Calculated properties

Crystal  Space group  System  Method  Remark  Result
GaLa3  P63/mmc, #194  -  DFT (r2SCAN)  -  length of lattice vector a 7.225 Å; length of lattice vector c 5.313 Å
ScSi  Pnma, #62  Al(Si) center, 1-in-16 replacement  DFT (r2SCAN)  -  length of lattice vector a 7.413 Å; cell length b 3.684 Å; length of lattice vector c 5.357 Å; average distance from the impurity site to the 2 nearest atoms 2.456 Å; volume change per atom 0.998 %
Te6Ti3V  R-3, #148  -  DFT (PBEsol)  -  length of lattice vector a 6.574 Å; length of lattice vector c 18.73 Å
GaSbZr4  P4/mcc, #124  -  DFT (r2SCAN)  -  length of lattice vector a 6.766 Å; length of lattice vector c 5.650 Å
Pb7S2Te5  P-1  -  DFT (r2SCAN)  -  length of lattice vector a 4.508 Å; cell length b 10.07 Å; length of lattice vector c 11.04 Å
Al2NiO4  I41/amd, #141  Rh(Ni) center, 1-in-4 replacement  DFT (PBEsol)  -  length of lattice vector a 5.765 Å; length of lattice vector c 8.090 Å; average distance from the impurity site to the 4 nearest atoms 2.050 Å; volume change per atom 2.373 %
IrPd3Sc4  P4/mmm, #123  -  DFT (r2SCAN)  -  length of lattice vector a 3.209 Å; length of lattice vector c 13.60 Å
CrMn4O8  C2/m, #12  Co(Mn) center (site 2 of 3), 1-in-8 replacement  DFT (r2SCAN)  not the ground state  length of lattice vector a 10.28 Å; cell length b 5.717 Å; length of lattice vector c 5.940 Å; average distance from the impurity site to the 6 nearest atoms 2.113 Å; volume change per atom -2.277 %